Computed values

Compound	Symmetry	System	Theory	Result
FeAlO(PO4)	P21/c	gap: HSE06, wavelength: 589, thickness: 500	r2SCAN+U with independent particles and HSE06's gap	linear absorption coefficient at a wavelength of 589 nm 0.00 per μm; maximum theoretical power conversion efficiency (PCE) of a solar absorber layer 500 nm thick 0.0 %; IPA optical dielectric constant 2.60; Abbe number (ν_d) 59.2
TiV₂O₄	Fd3̄m	gap: own, wavelength: 589, thickness: 500	r2SCAN+U with independent particles and r2SCAN+U's gap	linear absorption coefficient at a wavelength of 589 nm 20.22 per μm; maximum theoretical power conversion efficiency (PCE) of a solar absorber layer 500 nm thick 29.7 %; IPA optical dielectric constant 7.11